Computed values

Calculations on P31c Si3N4(10-10) on P-3m1 SrMg2Bi2(10-11) with r2SCAN+rVV10 with HSE06 band edges yield a valence band offset (Si3N4 relative to SrMg2Bi2) of -2.83 eV and a conduction band offset (Si3N4 relative to SrMg2Bi2) of 2.75 eV.
With r2SCAN+rVV10 with HSE06 band edges, we obtain for the SiO2(100) [I-42d]/tetragonal Ba4As2O(001) heterointerface a valence band offset (SiO2 relative to Ba4As2O) of -4.80 eV and a conduction band offset (SiO2 relative to Ba4As2O) of 1.89 eV.
Calculations on the tetragonal Ca4Bi2O(001)/orthorhombic GeSe(100) heterointerface with r2SCAN+rVV10 with HSE06 band edges yield a valence band offset (Ca4Bi2O relative to GeSe) of 1.28 eV and a conduction band offset (Ca4Bi2O relative to GeSe) of 0.87 eV.
Calculations on P-62m CaAgAs(0001) on I41/amd CaCrO4(100) with r2SCAN+rVV10 with HSE06 band edges yield a valence band offset (CaAgAs relative to CaCrO4) of 3.65 eV.
With r2SCAN+rVV10 with HSE06 band edges, we obtain for the cubic ZnTe(100)/orthorhombic CaNb2O4(100) heterointerface a valence band offset (ZnTe relative to CaNb2O4) of -0.83 eV and a conduction band offset (ZnTe relative to CaNb2O4) of -0.89 eV.
With r2SCAN+rVV10 with HSE06 band edges, we obtain for the rhombohedral YOF(0001)/tetragonal CuPN2(110) heterointerface a valence band offset (YOF relative to CuPN2) of -2.13 eV and a conduction band offset (YOF relative to CuPN2) of 1.24 eV.
Calculations on the tetragonal InGaP2(001) [zincblende (100)]/tetragonal ZnSnAs2(100) heterointerface, coincidence cell 4 with r2SCAN+rVV10 (remark: not checked against measurements) yield a valence band offset (InGaP2 relative to ZnSnAs2) of -0.45 eV and a conduction band offset (InGaP2 relative to ZnSnAs2) of 0.65 eV.
Calculations on the orthorhombic MgNb2O6(010)/rhombohedral Al2O3(01-12) heterointerface with r2SCAN+rVV10 with HSE06 band edges yield a valence band offset (MgNb2O6 relative to Al2O3) of -0.66 eV and a conduction band offset (MgNb2O6 relative to Al2O3) of -3.67 eV.
With r2SCAN+rVV10 with HSE06 band edges, we obtain for the rhombohedral NaN3(11-20)/trigonal HfS2(0001) heterointerface a valence band offset (NaN3 relative to HfS2) of 0.78 eV and a conduction band offset (NaN3 relative to HfS2) of 4.17 eV.
With r2SCAN+rVV10 with HSE06 band edges, we obtain for the rhombohedral Bi2Se3(0001)/tetragonal RbAgO(110) heterointerface a valence band offset (Bi2Se3 relative to RbAgO) of -0.13 eV.
Calculations on Pm-3m K3OI(100) on Pbam PbZrO3(001) with r2SCAN+rVV10 with HSE06 band edges yield a valence band offset (K3OI relative to PbZrO3) of 0.42 eV and a conduction band offset (K3OI relative to PbZrO3) of -0.75 eV.
Calculations on the cubic Cu2O(110)/cubic InP(110) heterointerface with r2SCAN+rVV10 with HSE06 band edges yield a valence band offset (Cu2O relative to InP) of -0.02 eV and a conduction band offset (Cu2O relative to InP) of 0.55 eV.
Calculations on the monoclinic ScTaO4(010)/trigonal Rb2PtC2(11-20) heterointerface with r2SCAN+rVV10 with HSE06 band edges yield a valence band offset (ScTaO4 relative to Rb2PtC2) of -3.57 eV and a conduction band offset (ScTaO4 relative to Rb2PtC2) of 0.73 eV.
With r2SCAN+rVV10, we obtain for I-42d CdSnP2(110) on I-42d CuAlTe2(110), fit 3 (remark: this method missed its lab check) a valence band offset (CdSnP2 relative to CuAlTe2) of -0.47 eV and a conduction band offset (CdSnP2 relative to CuAlTe2) of -1.20 eV.
Calculations on the cubic ZrCoBi(110)/cubic FeSi(110) heterointerface with r2SCAN+rVV10 with HSE06 band edges yield a valence band offset (ZrCoBi relative to FeSi) of -0.45 eV and a conduction band offset (ZrCoBi relative to FeSi) of -0.61 eV.
With r2SCAN+rVV10 with HSE06 band edges, we obtain for Cmcm SnSe(010) on Ia-3 Dy2O3(110) (remark: 4f levels left out) a valence band offset (SnSe relative to Dy2O3) of 3.13 eV and a conduction band offset (SnSe relative to Dy2O3) of -1.87 eV.
Calculations on the tetragonal AgInSe2(110)/tetragonal ZnSnAs2(110) heterointerface with r2SCAN+rVV10 with HSE06 band edges (remark: not checked against measurements) yield a valence band offset (AgInSe2 relative to ZnSnAs2) of -0.57 eV and a conduction band offset (AgInSe2 relative to ZnSnAs2) of -0.33 eV.
With r2SCAN+rVV10 with HSE06 band edges, we obtain for the hexagonal WS2(0001)/rhombohedral KTbS2(0001) heterointerface (remark: 4f levels left out) a valence band offset (WS2 relative to KTbS2) of -0.68 eV and a conduction band offset (WS2 relative to KTbS2) of -2.31 eV.
Calculations on the tetragonal ZnSiAs2(100)/tetragonal Ga2AsP(001) [zincblende (100)] heterointerface, coincidence cell 4 with HSE06 (remark: not checked against measurements) yield a valence band offset (ZnSiAs2 relative to Ga2AsP) of 0.05 eV and a conduction band offset (ZnSiAs2 relative to Ga2AsP) of -0.03 eV.
Calculations on P-4m2 AlInAs2(112) [zincblende (110)] on Fdd2 Au2O3(110) with r2SCAN+rVV10 with HSE06 band edges yield a valence band offset (AlInAs2 relative to Au2O3) of 0.93 eV and a conduction band offset (AlInAs2 relative to Au2O3) of -0.17 eV.
With r2SCAN+rVV10 with dielectric-dependent hybrid r2SCAN band edges, we obtain for the cubic AlP(110)/tetragonal AlGaAs2(112) [zincblende (110)] heterointerface, coincidence cell 2 (remark: not checked against measurements) a valence band offset (AlP relative to AlGaAs2) of -1.02 eV and a conduction band offset (AlP relative to AlGaAs2) of -0.33 eV.
With r2SCAN+rVV10 with HSE06 band edges, we obtain for the orthorhombic BiVO4(010)/hexagonal AlN(11-20) heterointerface a valence band offset (BiVO4 relative to AlN) of -0.38 eV and a conduction band offset (BiVO4 relative to AlN) of -2.47 eV.
With r2SCAN+rVV10 with HSE06 band edges, we obtain for the hexagonal ZnO(10-10)/orthorhombic ZnGeN2(100) heterointerface a valence band offset (ZnO relative to ZnGeN2) of -0.83 eV and a conduction band offset (ZnO relative to ZnGeN2) of -1.57 eV.
With r2SCAN+rVV10 with HSE06 band edges, we obtain for the orthorhombic YFeO3(001)/tetragonal MgF2(100) heterointerface a valence band offset (YFeO3 relative to MgF2) of 3.31 eV and a conduction band offset (YFeO3 relative to MgF2) of -2.69 eV.